Calculated properties

alpha-WP<sub>2</sub> was studied in r2SCAN, where its absorption of a small sphere in water (400 to 700 nm) equals 6.9 μm²/μm³ and its absorption of a small sphere in water (700 to 1350 nm) equals 4.6 μm²/μm³.
Within r2SCAN, Ti<sub>8</sub>ON<sub>3</sub> (C2/m) is found to have an absorption of a small sphere in water (400 to 700 nm) of 15 μm²/μm³ and an absorption of a small sphere in water (700 to 1350 nm) of 5.3 μm²/μm³.
Within r2SCAN, W<sub>2</sub>Ni<sub>6</sub>Ru (C2/m) is found to have an absorption of a small sphere in water (400 to 700 nm) of 8.5 μm²/μm³ and an absorption of a small sphere in water (700 to 1350 nm) of 3.1 μm²/μm³.
Within r2SCAN, CaIr<sub>2</sub>Ga<sub>2</sub> (I4/mmm) is found to have an absorption of a small sphere in water (400 to 700 nm) of 18 μm²/μm³ and an absorption of a small sphere in water (700 to 1350 nm) of 4.1 μm²/μm³.
Ti<sub>4</sub>Mn<sub>3</sub>Rh (Pmmm) was studied in r2SCAN, where its absorption of a small sphere in water (400 to 700 nm) equals 11 μm²/μm³ and its absorption of a small sphere in water (700 to 1350 nm) equals 4.4 μm²/μm³.
Within r2SCAN, YZr<sub>2</sub>Ir<sub>3</sub> (P4/mmm) is found to have an absorption of a small sphere in water (400 to 700 nm) of 15 μm²/μm³ and an absorption of a small sphere in water (700 to 1350 nm) of 5.9 μm²/μm³.
V<sub>2</sub>RhC (R3m) was studied in r2SCAN, where its absorption of a small sphere in water (400 to 700 nm) equals 11 μm²/μm³ and its absorption of a small sphere in water (700 to 1350 nm) equals 3.0 μm²/μm³.
AgZnGa2 (C2/c) was studied in r2SCAN, where its absorption of a small sphere in water (400 to 700 nm) equals 7.1 μm²/μm³ and its absorption of a small sphere in water (700 to 1350 nm) equals 2.2 μm²/μm³.
Within r2SCAN, La<sub>3</sub>Pd<sub>2</sub>Ag<sub>3</sub> (Cmcm) is found to have an absorption of a small sphere in water (400 to 700 nm) of 22 μm²/μm³ and an absorption of a small sphere in water (700 to 1350 nm) of 7.0 μm²/μm³.
ScCoNi2C (P4/mmm) was studied in r2SCAN, where its absorption of a small sphere in water (400 to 700 nm) equals 14 μm²/μm³ and its absorption of a small sphere in water (700 to 1350 nm) equals 6.1 μm²/μm³.
Zr<sub>7</sub>Sn (Fm-3m) was studied in r2SCAN, where its absorption of a small sphere in water (400 to 700 nm) equals 15 μm²/μm³ and its absorption of a small sphere in water (700 to 1350 nm) equals 5.3 μm²/μm³.
Within r2SCAN, MgZn4Ge (F-43m) is found to have an absorption of a small sphere in water (400 to 700 nm) of 5.4 μm²/μm³ and an absorption of a small sphere in water (700 to 1350 nm) of 1.5 μm²/μm³.
Within r2SCAN, K (Cmcm) is found to have an absorption of a small sphere in water (400 to 700 nm) of 89 μm²/μm³ and an absorption of a small sphere in water (700 to 1350 nm) of 11 μm²/μm³.
Within r2SCAN, Ni<sub>2</sub>PtSe<sub>4</sub> (Fd-3m) is found to have an absorption of a small sphere in water (400 to 700 nm) of 20 μm²/μm³ and an absorption of a small sphere in water (700 to 1350 nm) of 5.3 μm²/μm³.
MgNi4As2 (P42/mnm) was studied in r2SCAN, where its absorption of a small sphere in water (400 to 700 nm) equals 19 μm²/μm³ and its absorption of a small sphere in water (700 to 1350 nm) equals 5.7 μm²/μm³.
Within r2SCAN, CaMg<sub>3</sub>Au (P2<sub>1</sub>/m) is found to have an absorption of a small sphere in water (400 to 700 nm) of 20 μm²/μm³ and an absorption of a small sphere in water (700 to 1350 nm) of 3.3 μm²/μm³.
BaGaSn (P3m1) was studied in r2SCAN, where its absorption of a small sphere in water (400 to 700 nm) equals 13 μm²/μm³ and its absorption of a small sphere in water (700 to 1350 nm) equals 4.8 μm²/μm³.
Cu<sub>3</sub>Al (R-3m) was studied in r2SCAN, where its absorption of a small sphere in water (400 to 700 nm) equals 25 μm²/μm³ and its absorption of a small sphere in water (700 to 1350 nm) equals 2.0 μm²/μm³.
Sr3Ag4In4 (Immm) was studied in r2SCAN, where its absorption of a small sphere in water (400 to 700 nm) equals 36 μm²/μm³ and its absorption of a small sphere in water (700 to 1350 nm) equals 4.1 μm²/μm³.
Ba<sub>2</sub>CaAg<sub>3</sub>Sn<sub>4</sub> (P-4m2) was studied in r2SCAN, where its absorption of a small sphere in water (400 to 700 nm) equals 23 μm²/μm³ and its absorption of a small sphere in water (700 to 1350 nm) equals 8.1 μm²/μm³.
Within r2SCAN, TiTaCAs (P-3m1) is found to have an absorption of a small sphere in water (400 to 700 nm) of 13 μm²/μm³ and an absorption of a small sphere in water (700 to 1350 nm) of 5.0 μm²/μm³.
Fe<sub>2</sub>Rh<sub>4</sub>ZnGa (P4/mmm) was studied in r2SCAN, where its absorption of a small sphere in water (400 to 700 nm) equals 9.5 μm²/μm³ and its absorption of a small sphere in water (700 to 1350 nm) equals 3.0 μm²/μm³.
Ta<sub>3</sub>W<sub>2</sub>Mo (P4/mmm) was studied in r2SCAN, where its absorption of a small sphere in water (400 to 700 nm) equals 14 μm²/μm³ and its absorption of a small sphere in water (700 to 1350 nm) equals 4.3 μm²/μm³.
Within r2SCAN, FeRh2Pt (Pmm2) is found to have an absorption of a small sphere in water (400 to 700 nm) of 8.3 μm²/μm³ and an absorption of a small sphere in water (700 to 1350 nm) of 2.4 μm²/μm³.